{"formula": "RuMnSrGe2", "sg": "P4/nmm, No. 129", "xc": "r²SCAN", "formation enthalpy [eV per atom]": -0.53}
{"formula": "PtBS3", "sg": "R-3, No. 148", "xc": "HSE06", "computed band gap [eV]": 1.48}